Calculated properties

| crystal | method | remark | log10 of the forward rate constant in s⁻¹ (200 °C) | log10 of the forward rate constant in s⁻¹ (300 °C) | log10 of the forward rate constant in s⁻¹ (400 °C) | log10 of the backward rate constant in s⁻¹ (300 °C, per site at unit coverages) |
|---|---|---|---|---|---|---|
| cyclo[CCCH<sub>2</sub>CH<sub>2</sub>CHCHCH<sub>2</sub>CH<sub>2</sub>]* + * → cyclo[CCCH<sub>2</sub>CH<sub>2</sub>CHCHCH<sub>2</sub>CH]* + H* over Ru(0001) | harmonic transition-state theory on optB88-vdW//rev-vdW-DF2 | the same calculation in rev-vdW-DF2 missed its lab check on barriers | 9.6 | 10.2 | 10.7 | 7.4 |
| decomposition of surface-bound SiCl<sub>3</sub> to surface-bound SiCl<sub>2</sub> and chlorine adatom on Mo(110) | harmonic transition-state theory on rev-vdW-DF2 | this method missed its lab check on barriers; the saddle is mainly another motion than the bond's breaking | 12.1 | 12.1 | 12.2 | 4.0 |